solid Al(C4H11N)(StBu)3 (C4H11N has SMILES CCN(C)C), molecular crystal, space group Pbca, 8 formula units per primitive cell
functional: rev-vdW-DF2
mean r(Al–S): 2.258 Å
mean r(Al–N): 2.057 Å
closest intermolecular C···H contact: 2.73 Å
minimum intermolecular H–H distance: 2.19 Å
minimum intermolecular C–C distance: 3.49 Å